Simulation summary

Q: What does DFT (r2SCAN) give for a Ti3CN2(100) slab (C2/m) (film 13.5 angstroms in thickness)?
A: The work function is 3.51 eV.

Task: estimate the DFT-PBEsol result for Ni6InAs (P4/mmm).
Answer: lattice parameter a 3.613 Å and lattice parameter c 7.195 Å

Q: What does MACE-MPA-0 (machine-learned potential) give for Te_Li^0 (site 2 of 2) in Li2ZrTeO6 (R3) (40 atoms per supercell, pure elements as reference)?
A: The defect formation energy is 6.26 eV.

Q: What does DFT-PBEsol give for Cd_Cu in 3R-CuYO2 (with 25% cadmium)?
A: The total spin magnetic moment of the cell is 1 Bohr magnetons and the max. atomic spin moment ms is 0.113 Bohr magnetons.

Task: estimate the vdW-DF-cx result for S_N (site 2 of 2) in Ta5NbN3 (Cm) (1 out of 9).
Answer: D(E) averaged from about 0.4 eV below to about 0.4 eV above EF 0.457 states/eV per atom

Task: estimate the DFT-PBEsol result for a HfTa2C3(110) slab (I4/mmm) (film 9.0 angstroms in thickness).
Answer: mean nearest-neighbor separation 2.155 Å, film thickness measured between the outermost atomic centers 6.862 Å and minimum interatomic distance 2.051 Å

Q: What does DFT-PBEsol give for a neutral O vacancy (next to 1 Ti) in Ba2ZrTiO6 (Amm2) (30-atom cell) (remark: doubtful: the moment doesn't fit the electron count, so bands are partly filled on this k-mesh)?
A: The total spin magnetic moment of the cell is 0.805 Bohr magnetons and the max. atomic spin moment ms is 0.108 Bohr magnetons.

Q: What does DFT (r2SCAN) give for the (010) surface of Ni3Sn3Bi (Cm) (4.1 Å film)?
A: The mean nearest-neighbor separation is 2.531 Å, the film thickness measured between the outermost atomic centers is 3.448 Å and the minimum interatomic distance is 2.504 Å.

Q: What does r2SCAN+D4 give for the (11-20) surface of InGaAsBi (R3m) (8.8 Å film) (remark: doubtful: it includes the strain energy of another functional's geometry)?
A: The specific surface energy is 0.54 J m⁻².

Task: estimate the HSEsol result for the (100) surface of Al2PAs (Pmn21) (5.9 Å film).
Answer: computed energy gap 0.91 eV

Task: estimate the rev-vdW-DF2 result for a free-standing 2D crystal of Ge2Sc2Se5 (P-3m1) (2 layers thick).
Answer: ionisation energy 5.98 eV

Q: What does DFT (r2SCAN) give for a Ru2CoSn(110) slab (Fm-3m) (film 4.3 angstroms in thickness) (remark: doubtful)?
A: The work function is 4.62 eV.

Task: estimate the r2SCAN+rVV10 result for a neutral N vacancy (site 3 of 6) in ScGa2Al3N6 (Cm) (36-atom cell).
Answer: total spin magnetic moment of the cell 1 Bohr magnetons and max. atomic spin moment ms 0.136 Bohr magnetons

Task: estimate the DFT (r2SCAN) result for a FeCoPtNi(110) slab (P4mm) (film 3.7 angstroms in thickness) (remark: doubtful: it includes the strain energy of another functional's geometry).
Answer: specific surface energy 2.20 J m⁻²

Task: estimate the DFT-PBE result for Te_Sb (next to 3 Ga and 1 In) in InGa2PSb2 (P3m1) (1 out of 8).
Answer: lattice parameter a 4.376 Å, lattice parameter c 10.64 Å, average distance from the dopant site to its 4 nearest neighbors 2.842 Å and change in average atomic volume 1.604 %

Task: estimate the AM05 result for ordered Ga1.5Al0.5O3 (R3).
Answer: enthalpy of formation -2.15 eV atom⁻¹